DFT results

* ilmenite cadmium metastannate (R-3): GW (G₀W₀@PBE) theoretical minimum direct energy gap 2.416 eV [experimental value: band gap 3.07 eV (ilmenite)]
* cubic Na3TeF (Pm-3m), -2.4% biaxial strain in (001), no Poisson relaxation: MACE-MPA-0 (machine-learned potential) strain energy per atom 7.494 meV/atom, average in-plane normal stress (+ tensile, − compressive) -2.383 GPa